Computed values

Crystal & System & Theory & Remark & Result \\
\hline
a shorted capacitor of tetragonal (P4mm) BaTiO3 (001) between SrO-ended SrRuO3(001) electrodes & 17 cation planes thick, ending in TiO2, cubic perovskite SrRuO3 strained to fit the film, abrupt single-domain model, with Al in place of all the outermost cations at its top interface, polarized toward the top interface, at the interface that the polarization points away from & r²SCAN+rVV10 & not checked against measurements & distance from the film's outermost cations to the electrode's first plane 1.98 Å; buckling of the electrode's first plane 0.11 Å; Bader charge of the nearer half of the electrode 2.15 e/nm²; mean Bader charge of the film's outermost O -1.31 e; greatest height of the film's O beyond its outermost cations 0.14 Å \\
Pt(111)/w-Al$_{0.67}$Sc$_{0.33}$N(0001)/Pt(111) capacitor in short circuit & 8 cation planes thick, ordered alloy with zigzag chains of the rarer cation, at +2% biaxial strain, fcc Pt strained to fit the film, abrupt single-domain model, at the interface that the polarization points away from & r²SCAN+rVV10 & not checked against measurements & distance from the film's outermost cations to the electrode's first plane 2.53 Å; buckling of the electrode's first plane 0.44 Å; Bader charge of the nearer half of the electrode 0.25 e/nm²; mean Bader charge of the film's outermost N -1.84 e; greatest height of the film's N beyond its outermost cations 0.44 Å \\
a shorted capacitor of polar (Pca21) ZrO2 (001) between Ir(111) electrodes & 8 cation planes thick, fcc Ir strained to fit the film, abrupt single-domain model, polarization counted from cubic fluorite, at the interface that the polarization points toward & r²SCAN+rVV10 & not checked against measurements; the electrode is strained by up to 6.2% & distance from the film's outermost cations to the electrode's first plane 2.53 Å; buckling of the electrode's first plane 0.28 Å; Bader charge of the nearer half of the electrode -1.90 e/nm²; mean Bader charge of the film's outermost O -1.21 e; greatest height of the film's O beyond its outermost cations 0.41 Å \\
metal-ferroelectric-metal stack of (001)-oriented P4mm PbTiO$_3$ and Pt(001) electrodes at zero bias & 17 cation planes thick, ending in TiO2, at -2% biaxial strain, fcc Pt strained to fit the film, abrupt single-domain model, at the interface that the polarization points away from & r²SCAN+rVV10 & not checked against measurements & distance from the film's outermost cations to the electrode's first plane 2.46 Å; buckling of the electrode's first plane 0.00 Å; Bader charge of the nearer half of the electrode 2.20 e/nm²; mean Bader charge of the film's outermost O -1.08 e; greatest height of the film's O beyond its outermost cations 0.41 Å \\
ferroelectric Pca2_1 Hf$_{0.5}$Zr$_{0.5}$O$_2$(001) film sandwiched between W(110) electrodes under short-circuit conditions & 8 cation planes thick, ordered alloy, bcc W strained to fit the film, abrupt single-domain model, polarization counted from cubic fluorite, with 1/2 H added for each outermost cation at its top interface, polarized away from the top interface, at the interface that the polarization points toward & r²SCAN+rVV10 & not checked against measurements & distance from the film's outermost cations to the electrode's first plane 2.56 Å; buckling of the electrode's first plane 0.35 Å; Bader charge of the nearer half of the electrode -0.07 e/nm²; mean Bader charge of the film's outermost O -1.26 e; greatest height of the film's O beyond its outermost cations 0.91 Å \\
short-circuited SrRuO$_3$/PbTiO$_3$/SrRuO$_3$ (001) capacitor with a tetragonal P4mm film and RuO$_2$-terminated electrodes & 17 cation planes thick, ending in PbO, at -2% biaxial strain, cubic perovskite SrRuO3 strained to fit the film, abrupt single-domain model, at the interface that the polarization points away from & r²SCAN+rVV10 & not checked against measurements & distance from the film's outermost cations to the electrode's first plane 2.49 Å; buckling of the electrode's first plane 0.14 Å; Bader charge of the nearer half of the electrode 0.54 e/nm²; mean Bader charge of the film's outermost O -1.04 e; greatest height of the film's O beyond its outermost cations 0.47 Å \\
ferroelectric Pca2_1 Hf$_{0.5}$Zr$_{0.5}$O$_2$(111) film sandwiched between Ru(0001) electrodes under short-circuit conditions & 6 cation planes thick, ordered alloy, hcp Ru strained to fit the film, abrupt single-domain model, polarization counted from cubic fluorite, at the interface that the polarization points toward & r²SCAN+rVV10 & not checked against measurements & distance from the film's outermost cations to the electrode's first plane 2.80 Å; buckling of the electrode's first plane 0.16 Å; Bader charge of the nearer half of the electrode -0.75 e/nm²; mean Bader charge of the film's outermost O -1.27 e; greatest height of the film's O beyond its outermost cations 0.79 Å \\
a shorted capacitor of polar (Pca21) Hf0.5Zr0.5O2 (001) between Mo(110) electrodes & 8 cation planes thick, ordered alloy, at +2% biaxial strain, bcc Mo strained to fit the film, abrupt single-domain model, polarization counted from cubic fluorite, at the interface that the polarization points toward & r²SCAN+rVV10 & not checked against measurements; the film reconstructed here & distance from the film's outermost cations to the electrode's first plane 2.51 Å; buckling of the electrode's first plane 0.36 Å; Bader charge of the nearer half of the electrode 0.58 e/nm²; mean Bader charge of the film's outermost O -1.28 e; greatest height of the film's O beyond its outermost cations 1.06 Å \\